Calculated properties

formula  space group  case  method  calculated band gap [eV]
Ti$_{2}$Sc$_{2}$O$_{7}$  Fd$\bar{3}$m  at 4 GPa  mBJ  3.6